DFT results

- MgCoF₆ (R3̄), at a temperature of 300 K: r2SCAN+U lattice thermal conductivity (k_L) 8.7 W/m-K, isotopically pure lattice thermal conductivity 8.7 W/m-K, lattice thermal conductivity at a grain size of 100 nm 6.4 W/m-K, lattice heat diffusivity 3.0 mm²/s, heat capacity at constant volume (C_v) 2.91 MJ/(m³ K), heat-capacity-weighted mean anharmonic linewidth relative to frequency (%) 2.1
- molybdenum ditelluride (P6̄m2), at a temperature of 600 K: r2SCAN+rVV10 phononic part of the thermal conductivity for heat flow along the crystallographic a axis 13 W/m-K, b-direction phonon thermal conductivity k_ph 13 W/m-K, c-axis phonon thermal conductivity k_ph 0.51 W/m-K
- ScSbSe₃ (P2₁/m), at a temperature of 300 K: r2SCAN+rVV10 lattice thermal conductivity (k_L) 4.0 W/m-K, isotopically pure lattice thermal conductivity 4.0 W/m-K, lattice thermal conductivity at a grain size of 100 nm 2.3 W/m-K, lattice heat diffusivity 2.6 mm²/s, heat capacity at constant volume (C_v) 1.51 MJ/(m³ K), heat-capacity-weighted mean anharmonic linewidth relative to frequency (%) 1.5
- Rb₂Mn₃Se₄ (Ibam), at a temperature of 300 K: r2SCAN+rVV10 phononic part of the thermal conductivity for heat flow along the crystallographic a axis 1.7 W/m-K, b-direction phonon thermal conductivity k_ph 1.6 W/m-K, c-axis phonon thermal conductivity k_ph 1.0 W/m-K